{"compound": "gas-phase reaction Si(NMe2)3(OSiMe3) → Si(NMe2)3 + OSiMe3", "method": "a collision-limit estimate on ωB97M(2)//PBE0-D3(BJ)", "remark": "not checked against measurements", "log10 of an upper bound on the high-pressure rate constant in s⁻¹ at 200 °C": -44.2, "log10 of an upper bound on the high-pressure rate constant in s⁻¹ at 300 °C": -32.8, "log10 of an upper bound on the high-pressure rate constant in s⁻¹ at 400 °C": -24.8}
{"compound": "the gas-phase reaction YCp2(vinyl) → YCp2 + vinyl", "method": "a collision-limit estimate on ωB97M-V//PBE0-D3(BJ)", "remark": "not checked against measurements", "log10 of an upper bound on the high-pressure rate constant in s⁻¹ at 200 °C": -20.0, "log10 of an upper bound on the high-pressure rate constant in s⁻¹ at 300 °C": -13.2, "log10 of an upper bound on the high-pressure rate constant in s⁻¹ at 400 °C": -8.4}
{"compound": "gas-phase reaction Zn(NH2)(NMe2) → Zn(NH2) + NMe2", "method": "a collision-limit estimate on CCSD(T)//PBE0-D3(BJ)", "remark": "not checked against measurements", "log10 of an upper bound on the high-pressure rate constant in s⁻¹ at 200 °C": -15.5, "log10 of an upper bound on the high-pressure rate constant in s⁻¹ at 300 °C": -9.6, "log10 of an upper bound on the high-pressure rate constant in s⁻¹ at 400 °C": -5.4}
{"compound": "gas-phase reaction AlMe2Cl(SMe2) → AlMe2Cl + Me2S", "method": "a collision-limit estimate on PBE0-D3(BJ)", "remark": "not checked against measurements", "log10 of an upper bound on the high-pressure rate constant in s⁻¹ at 200 °C": 8.3, "log10 of an upper bound on the high-pressure rate constant in s⁻¹ at 300 °C": 10.0, "log10 of an upper bound on the high-pressure rate constant in s⁻¹ at 400 °C": 11.2}
{"compound": "gas-phase reaction SiCl3(NHEt) → SiCl3 + NHEt", "method": "a collision-limit estimate on r²SCAN-D4//PBE0-D3(BJ)", "remark": "not checked against measurements", "log10 of an upper bound on the high-pressure rate constant in s⁻¹ at 200 °C": -24.9, "log10 of an upper bound on the high-pressure rate constant in s⁻¹ at 300 °C": -17.1, "log10 of an upper bound on the high-pressure rate constant in s⁻¹ at 400 °C": -11.7}
{"compound": "gas-phase reaction Co(CO)2(NO)(CNMe) → Co(CO)(NO)(CNMe) + CO", "system": "CNMe: methyl isocyanide", "method": "a collision-limit estimate on ωB97M(2)//PBE0-D3(BJ)", "remark": "not checked against measurements; the functionals disagree widely; far from the other functionals", "log10 of an upper bound on the high-pressure rate constant in s⁻¹ at 200 °C": -9.6, "log10 of an upper bound on the high-pressure rate constant in s⁻¹ at 300 °C": -4.7, "log10 of an upper bound on the high-pressure rate constant in s⁻¹ at 400 °C": -1.2}
{"compound": "gas-phase reaction SiMe3(NC4H8) → SiMe2(NC4H8) + Me", "system": "NC4H8: pyrrolidino", "method": "a collision-limit estimate on CCSD(T)//PBE0-D3(BJ)", "remark": "not checked against measurements", "log10 of an upper bound on the high-pressure rate constant in s⁻¹ at 200 °C": -22.9, "log10 of an upper bound on the high-pressure rate constant in s⁻¹ at 300 °C": -15.7, "log10 of an upper bound on the high-pressure rate constant in s⁻¹ at 400 °C": -10.6}
{"compound": "gas-phase reaction ScF → Sc + F", "method": "a collision-limit estimate on ωB97M(2)//PBE0-D3(BJ)", "remark": "not checked against measurements; a ground state's spin is unsure", "log10 of an upper bound on the high-pressure rate constant in s⁻¹ at 200 °C": -49.1, "log10 of an upper bound on the high-pressure rate constant in s⁻¹ at 300 °C": -37.8, "log10 of an upper bound on the high-pressure rate constant in s⁻¹ at 400 °C": -29.8}
{"compound": "the gas-phase reaction NiCl2(NMe3) → NiCl2 + NMe3", "method": "a collision-limit estimate on PBE0-D3(BJ)", "remark": "not checked against measurements", "log10 of an upper bound on the high-pressure rate constant in s⁻¹ at 200 °C": 2.7, "log10 of an upper bound on the high-pressure rate constant in s⁻¹ at 300 °C": 5.2, "log10 of an upper bound on the high-pressure rate constant in s⁻¹ at 400 °C": 6.9}
{"compound": "gas-phase reaction Mo(CO)5(PH3) → Mo(CO)4(PH3) + CO", "method": "a collision-limit estimate on r²SCAN-D4//PBE0-D3(BJ)", "remark": "not checked against measurements", "log10 of an upper bound on the high-pressure rate constant in s⁻¹ at 200 °C": -1.9, "log10 of an upper bound on the high-pressure rate constant in s⁻¹ at 300 °C": 1.4, "log10 of an upper bound on the high-pressure rate constant in s⁻¹ at 400 °C": 3.8}
{"compound": "gas-phase reaction WCl3(OiPr)3 → WCl2(OiPr)3 + Cl", "method": "a collision-limit estimate on ωB97M(2)//PBE0-D3(BJ)", "remark": "not checked against measurements; the functionals disagree widely", "log10 of an upper bound on the high-pressure rate constant in s⁻¹ at 200 °C": -16.0, "log10 of an upper bound on the high-pressure rate constant in s⁻¹ at 300 °C": -10.1, "log10 of an upper bound on the high-pressure rate constant in s⁻¹ at 400 °C": -6.0}
{"compound": "gas-phase reaction SEt → S + Et", "method": "a collision-limit estimate on PBE0-D3(BJ)", "remark": "not checked against measurements", "log10 of an upper bound on the high-pressure rate constant in s⁻¹ at 200 °C": -16.3, "log10 of an upper bound on the high-pressure rate constant in s⁻¹ at 300 °C": -10.4, "log10 of an upper bound on the high-pressure rate constant in s⁻¹ at 400 °C": -6.3}
{"compound": "gas-phase reaction Mo(C2H4)(CO)5 → Mo(C2H4)(CO)4 + CO", "method": "a collision-limit estimate on ωB97M(2)//PBE0-D3(BJ)", "remark": "not checked against measurements", "log10 of an upper bound on the high-pressure rate constant in s⁻¹ at 200 °C": 1.8, "log10 of an upper bound on the high-pressure rate constant in s⁻¹ at 300 °C": 4.7, "log10 of an upper bound on the high-pressure rate constant in s⁻¹ at 400 °C": 6.7}
{"compound": "gas-phase reaction Co(Me-amd)3 → Co(Me-amd)2 + Me-amd", "system": "Me-amd: N,N'-dimethylacetamidinato", "method": "a collision-limit estimate on ωB97M-V//PBE0-D3(BJ)", "remark": "not checked against measurements; the functionals disagree widely; a ground state's spin is unsure", "log10 of an upper bound on the high-pressure rate constant in s⁻¹ at 200 °C": 3.1, "log10 of an upper bound on the high-pressure rate constant in s⁻¹ at 300 °C": 6.4, "log10 of an upper bound on the high-pressure rate constant in s⁻¹ at 400 °C": 8.8}
{"compound": "gas-phase reaction Hf(MeCp)2Me(OMe) → Hf(MeCp)Me(OMe) + MeCp", "method": "a collision-limit estimate on ωB97M(2)//PBE0-D3(BJ)", "remark": "not checked against measurements", "log10 of an upper bound on the high-pressure rate constant in s⁻¹ at 200 °C": -23.5, "log10 of an upper bound on the high-pressure rate constant in s⁻¹ at 300 °C": -15.6, "log10 of an upper bound on the high-pressure rate constant in s⁻¹ at 400 °C": -10.1}
{"compound": "the gas-phase reaction TaH4 → TaH3 + H", "method": "a collision-limit estimate on r²SCAN-D4//PBE0-D3(BJ)", "remark": "not checked against measurements; spin-orbit coupling is treated only roughly", "log10 of an upper bound on the high-pressure rate constant in s⁻¹ at 200 °C": -16.1, "log10 of an upper bound on the high-pressure rate constant in s⁻¹ at 300 °C": -10.4, "log10 of an upper bound on the high-pressure rate constant in s⁻¹ at 400 °C": -6.4}
{"compound": "gas-phase reaction ReCl(CO)5 → Re(CO)5 + Cl", "method": "a collision-limit estimate on r²SCAN-D4//PBE0-D3(BJ)", "remark": "not checked against measurements", "log10 of an upper bound on the high-pressure rate constant in s⁻¹ at 200 °C": -20.8, "log10 of an upper bound on the high-pressure rate constant in s⁻¹ at 300 °C": -14.2, "log10 of an upper bound on the high-pressure rate constant in s⁻¹ at 400 °C": -9.5}
{"compound": "gas-phase reaction AlMe2(acac) → AlMe(acac) + Me", "system": "acac: acetylacetonato", "method": "a collision-limit estimate on ωB97M(2)//PBE0-D3(BJ)", "remark": "not checked against measurements", "log10 of an upper bound on the high-pressure rate constant in s⁻¹ at 200 °C": -22.6, "log10 of an upper bound on the high-pressure rate constant in s⁻¹ at 300 °C": -15.4, "log10 of an upper bound on the high-pressure rate constant in s⁻¹ at 400 °C": -10.4}
{"compound": "gas-phase reaction WF5Cl → WF4Cl + F", "method": "a collision-limit estimate on ωB97M-V//PBE0-D3(BJ)", "remark": "not checked against measurements", "log10 of an upper bound on the high-pressure rate constant in s⁻¹ at 200 °C": -30.1, "log10 of an upper bound on the high-pressure rate constant in s⁻¹ at 300 °C": -21.7, "log10 of an upper bound on the high-pressure rate constant in s⁻¹ at 400 °C": -15.8}
{"compound": "gas-phase reaction InMe2(acac) → InMe2 + acac", "system": "acac: acetylacetonato", "method": "a collision-limit estimate on PBE0-D3(BJ)", "remark": "not checked against measurements", "log10 of an upper bound on the high-pressure rate constant in s⁻¹ at 200 °C": -22.2, "log10 of an upper bound on the high-pressure rate constant in s⁻¹ at 300 °C": -14.7, "log10 of an upper bound on the high-pressure rate constant in s⁻¹ at 400 °C": -9.5}
{"compound": "gas-phase reaction BCl2(SMe) → BCl2 + SMe", "method": "a collision-limit estimate on r²SCAN-D4//PBE0-D3(BJ)", "remark": "not checked against measurements", "log10 of an upper bound on the high-pressure rate constant in s⁻¹ at 200 °C": -26.6, "log10 of an upper bound on the high-pressure rate constant in s⁻¹ at 300 °C": -18.7, "log10 of an upper bound on the high-pressure rate constant in s⁻¹ at 400 °C": -13.2}
{"compound": "gas-phase reaction Ag(allyl) → Ag + allyl", "method": "a collision-limit estimate on r²SCAN-D4//PBE0-D3(BJ)", "remark": "not checked against measurements", "log10 of an upper bound on the high-pressure rate constant in s⁻¹ at 200 °C": 2.8, "log10 of an upper bound on the high-pressure rate constant in s⁻¹ at 300 °C": 5.0, "log10 of an upper bound on the high-pressure rate constant in s⁻¹ at 400 °C": 6.6}
{"compound": "gas-phase reaction Zr(OMe)4(NH3) → Zr(OMe)4 + NH3", "method": "a collision-limit estimate on ωB97M(2)//PBE0-D3(BJ)", "remark": "not checked against measurements", "log10 of an upper bound on the high-pressure rate constant in s⁻¹ at 200 °C": 10.4, "log10 of an upper bound on the high-pressure rate constant in s⁻¹ at 300 °C": 11.4, "log10 of an upper bound on the high-pressure rate constant in s⁻¹ at 400 °C": 12.0}
{"compound": "gas-phase reaction SbCl2(SH) → SbCl2 + SH", "method": "a collision-limit estimate on ωB97M-V//PBE0-D3(BJ)", "remark": "not checked against measurements", "log10 of an upper bound on the high-pressure rate constant in s⁻¹ at 200 °C": -10.2, "log10 of an upper bound on the high-pressure rate constant in s⁻¹ at 300 °C": -5.4, "log10 of an upper bound on the high-pressure rate constant in s⁻¹ at 400 °C": -2.0}